{"compound": "C₄GdW", "space_group": "Pbam, no. 55", "method": "PBE+U", "largest atomic spin magnetic moment [Bohr magnetons]": 6.980}